DFT-r2SCAN gives Ce8Re13B12 [R-3m] a mean Bader effective charge Q$_{B}$ of Ce of 1.26 e, a mean Bader effective charge Q$_{B}$ of Re of -0.26 e and a mean Bader effective charge Q$_{B}$ of B of -0.56 e.
r2SCAN+U+rVV10 predicts that V2ICl5 [P1] has a mean Bader effective charge Q$_{B}$ of V of 1.70 e, a mean Bader effective charge Q$_{B}$ of I of -0.38 e and a mean Bader effective charge Q$_{B}$ of Cl of -0.60 e.